[SevenNet-0 (machine-learned potential)] RuOsP₄ (space group #10) (remark: without LO-TO splitting): maximum zone-center phonon frequency (no LO-TO splitting) = 405 cm-1
[PET-OMAD-S (machine-learned potential)] NbRu5Al4 (space group P4/mmm) (remark: without LO-TO splitting): maximum zone-center phonon frequency (no LO-TO splitting) = 361 cm-1